Task: estimate the vdW-DF2 result for Sc5GaN6 [C2/m, No. 12].
Answer: theoretical band gap 0.41 eV

Q: What does LDA give for HfFe6Ga6 [Immm, No. 71]?
A: The net magnetic moment μ is 0.71 μ_B/atom.

Task: estimate the GW (G0W0@PBEsol) result for Na4Br3Cl [Pm-3m] (at 1.5 GPa).
Answer: theoretical band gap 7.12 eV

Q: What does SevenNet-0 (machine-learned potential) give for tantalum monosulfide [P6_3/mmc, No. 194]?
A: The E_form is -0.73 eV/atom.

Task: estimate the EAM (force field) result for TiTaAl6 [P4/mmm, No. 123] (-1% (001) biaxial strain).
Answer: atomic volume 16.8 Å³ per atom

Task: estimate the PBE result for tungsten diarsenide [I4/mmm, No. 139] (using the WSi2 cell parameters).
Answer: density of electronic states g(E) within roughly 0.2 eV on either side of the Fermi level 0.533 states/eV per atom and mean carrier speed at the Fermi energy 7.353 10⁵ m/s

Task: estimate the PBE+U result for Mn6OF11 [Amm2, No. 38].
Answer: lattice parameter a 3.282 Å, b-axis length 7.067 Å and unit-cell parameter c 20.77 Å

Q: What does PBE give for TiIn [P4/mmm, No. 123]?
A: The atomic volume is 19.3 Å³ per atom.

Q: What does PBEsol give for PtGe [F-43m]?
A: The mass per unit volume is 10.40 g/cm³, the mean distance to the closest neighbouring atom is 2.403 Å, the lattice parameter a is 5.549 Å and the minimum distance from Pt to any other atom is 2.403 Å.

Task: estimate the LDA result for SnZrO3 [Pm-3m, No. 221] (using the PbZrO3 cell parameters).
Answer: mean distance to the closest neighbouring atom 2.224 Å and mean distance between the tin site and the 12 closest atoms 2.905 Å

Q: What does revTPSS give for Pb4Sn2Nb2O13 [Imm2]?
A: The hole effective mass (harmonic mean over directions) is 1.133 m_0.

Task: estimate the PBEsol result for MgZr2N3Br [P4/mmm] (on the lattice of MgZr2N3I).
Answer: mean distance to the closest neighbouring atom 2.317 Å and mean distance between the bromine site and the 6 closest atoms 3.154 Å